Within DFT-r2SCAN, tetragonal Hf₂RuPdBi₂ [#122] is found to have an average electron effective mass of 0.15 m_0.
Within rVV10, a neutral S vacancy defect (next to 1 Mo and 2 Ta) in orthorhombic TaMoS₂Se₂ [#26] (calculated in a cell of 24 atoms) is found to have a near-Fermi-level density of states (DOS, window half-width ≈ 0.4 eV) of 0.453 states/eV per atom.
Within DFT-r2SCAN, a neutral S vacancy defect (site 2 of 6) in monoclinic CdZn₅S₆ [#8] (24-atom simulation cell, with respect to the elemental phases) is found to have an E_form of 3.5 eV.
A (110)-oriented slab of Ru₃PtGeSi₃ (film thickness ~11 Å) was studied in EV93, where its near-Fermi-level density of states (DOS, window half-width ≈ 0.2 eV) equals 0.334 states/eV per atom.
Within r²SCAN+SOC, the (11-20) surface of WC-type HfS [P-6m2] (10.1 Å film) is found to have a calculated Eg of 0.0 eV.
Within rMS-RPBEl, Li incorporated on the Ir sublattice in tetragonal NbIr [#123] (substituted fraction x = 1/16) (remark: doubtful: it includes the strain energy of another functional's geometry) is found to have an energy of substitution of 1.8 eV.
Within DFT-PBEsol, a neutral Sc vacancy defect in hexagonal Sc₂AsTe [#194] (32-atom simulation cell, with respect to the elemental phases) is found to have an E_form of 2.9 eV.
a (010)-oriented orthorhombic Sr₂SiO₄ surface [#70] (slab thickness = 7.6 Å) was studied in mTASK, where its ionization energy equals 4.7 eV.